Computed values

Formula	Space group	Case	Method	Result
BaTe3	P-421m, #113	temperature: 300	Boltzmann equation in r²SCAN+rVV10	r²SCAN+rVV10 κ_l,avg at T = 300 K 0.84 W m-1 K-1
SrCa2I6	C2/m, #12	temperature: 300	Boltzmann equation in r²SCAN+rVV10	r²SCAN+rVV10 κ_l,avg at T = 300 K 0.54 W m-1 K-1; r2SCAN BTE phonon thermal conductivity κ_ph in the direction of poorest heat conduction at 300 K 0.40 W m-1 K-1; lattice thermal conductivity anisotropy ratio κ_max/κ_min at 300 K (BTE, r2SCAN) 1.63; r2SCAN Boltzmann-equation mean phonon linewidth relative to frequency at 300 K 4.0 %; fractional contribution of intermode tunnelling to κ_ph at T = 300 K from the phonon Boltzmann equation in r2SCAN 19 %